First-principles data

| Formula | Space group | Method | Remark | Density of states within about 0.2 eV of the Fermi level [states/eV per atom] |
|---|---|---|---|---|
| intermetallic VTaAl6 | P4/mmm | HSE | doubtful: the average over energy may be far from the value at the Fermi level itself, and can even change the other way | 0.086 |